First-principles data

double perovskite La₂MgZrO₆
functional: r2SCAN meta-GGA
largest ωLO among the polar modes: 647 cm^-1